{"compound": "trigonal Nb5SiC6", "space_group": "No. 157", "method": "MACE-MPA-0 (machine-learned potential)", "shear modulus (VRH average) [GPa]": 65.55, "Hill-averaged Young's modulus [GPa]": 179.4, "largest normal-mode wavenumber at the simulation cell's Brillouin-zone center [cm^-1]": 537.9}
{"compound": "monoclinic In4GaAlAsP5", "space_group": "No. 8", "method": "PET-OMAD-S (machine-learned potential)", "shear modulus (VRH average) [GPa]": 32.80, "Hill-averaged Young's modulus [GPa]": 84.71, "largest normal-mode wavenumber at the simulation cell's Brillouin-zone center [cm^-1]": 386.3, "energy of mixing ΔE_mix (reference states: In4GaAlAs6 and In4GaAlP6, both in space group Cm) [meV atom⁻¹]": 6.056, "Poisson's ratio (Hill)": 0.291, "H_V (empirical estimate) [GPa]": 4.953}
{"compound": "Hg5SeTe4", "space_group": "Cm", "method": "Stillinger-Weber (force field)", "shear modulus (VRH average) [GPa]": 15.09, "Hill-averaged Young's modulus [GPa]": 40.61, "Poisson's ratio (Hill)": 0.346, "longitudinal acoustic velocity (polycrystalline average) [km/s]": 2.808, "transverse elastic wave velocity in the polycrystal [km/s]": 1.362, "Debye temperature derived from elastic moduli [K]": 142.8}
{"compound": "trigonal ordered In0.25Ga0.75Te0.25Se0.75", "space_group": "No. 156", "method": "PET-OMat-S+D3(BJ) (machine-learned potential)", "shear modulus (VRH average) [GPa]": 15.04, "Hill-averaged Young's modulus [GPa]": 38.36, "elastic stiffness constant C11 [GPa]": 68.53, "elastic stiffness constant C12 [GPa]": 20.65, "elastic stiffness constant C13 [GPa]": 12.12, "elastic stiffness constant C33 [GPa]": 40.38}
{"compound": "orthorhombic ordered W0.5Mo0.5N", "space_group": "No. 58", "method": "PET-OMAD-S (machine-learned potential)", "shear modulus (VRH average) [GPa]": 208.1, "Hill-averaged Young's modulus [GPa]": 523.5}
{"compound": "SrCdSbF", "space_group": "P4/nmm", "method": "PET-MAD-S 1.6 (machine-learned potential)", "shear modulus (VRH average) [GPa]": 23.96, "Hill-averaged Young's modulus [GPa]": 61.60, "elastic stiffness constant C11 [GPa]": 102.1, "elastic stiffness constant C12 [GPa]": 22.92, "elastic stiffness constant C13 [GPa]": 33.93, "elastic stiffness constant C33 [GPa]": 56.58}
{"compound": "orthorhombic Nb2WVO8", "space_group": "No. 35", "method": "SevenNet-l3i5 (machine-learned potential)", "remark": "not the ground state; doubtful: it relaxed to a cell whose proportions differ from the given one's by over 8%", "shear modulus (VRH average) [GPa]": 64.86, "Hill-averaged Young's modulus [GPa]": 173.2, "Poisson's ratio (Hill)": 0.335, "longitudinal acoustic velocity (polycrystalline average) [km/s]": 6.486, "transverse elastic wave velocity in the polycrystal [km/s]": 3.228, "Debye temperature derived from elastic moduli [K]": 468.5}
{"compound": "orthorhombic ordered W0.5Mo0.5Ge0.5Si1.5", "space_group": "No. 38", "method": "PET-MAD-S 1.6 (machine-learned potential)", "shear modulus (VRH average) [GPa]": 161.7, "Hill-averaged Young's modulus [GPa]": 378.5}
{"compound": "monoclinic TeSe5", "space_group": "No. 5", "method": "rVV10", "shear modulus (VRH average) [GPa]": 14.29, "Hill-averaged Young's modulus [GPa]": 36.31, "largest normal-mode wavenumber at the simulation cell's Brillouin-zone center [cm^-1]": 198.0, "enthalpy of mixing ΔH_mix with respect to pure P3121 tellurium and P3121 selenium [meV atom⁻¹]": -2.757, "Poisson's ratio (Hill)": 0.270, "longitudinal acoustic velocity (polycrystalline average) [km/s]": 2.975}
{"compound": "Ca4HfZr3S12", "space_group": "Pm", "method": "MACE-MPA-0 (machine-learned potential)", "shear modulus (VRH average) [GPa]": 25.08, "Hill-averaged Young's modulus [GPa]": 64.76, "largest normal-mode wavenumber at the simulation cell's Brillouin-zone center [cm^-1]": 349.5, "energy of mixing ΔE_mix (reference states: CaZrS3 and CaHfS3, both in space group Pnma) [meV atom⁻¹]": 0.216, "Poisson's ratio (Hill)": 0.291, "longitudinal acoustic velocity (polycrystalline average) [km/s]": 4.761}
{"compound": "orthorhombic ordered Ta0.5Nb0.5B", "space_group": "No. 38", "method": "SevenNet-l3i5 (machine-learned potential)", "shear modulus (VRH average) [GPa]": 143.1, "Hill-averaged Young's modulus [GPa]": 362.6}
{"compound": "tetragonal LaGe2TaO8", "space_group": "No. 119", "method": "MACE-MPA-0+D3(BJ) (machine-learned potential)", "shear modulus (VRH average) [GPa]": 67.74, "Hill-averaged Young's modulus [GPa]": 180.7, "elastic stiffness constant C11 [GPa]": 306.2, "elastic stiffness constant C12 [GPa]": 64.25, "elastic stiffness constant C13 [GPa]": 131.6, "elastic stiffness constant C33 [GPa]": 402.1}